Calculated properties

tetragonal Li$_{3}$PS$_{2}$Se$_{2}$ [P$\bar{4}$2$_{1}$m], (100) slab, 6.2 Å thick by DFT-r2SCAN (remark: doubtful: it includes the strain energy of another functional's geometry) → surface energy per unit area 0.26 J m⁻²
Zn2SeTe [R3m] by PBE+D3 → calculated band gap E$_{g}$ 0.79 eV; vs measured: ZnSe0.5Te0.5 (alloy, F-43m): band gap = 2.12 eV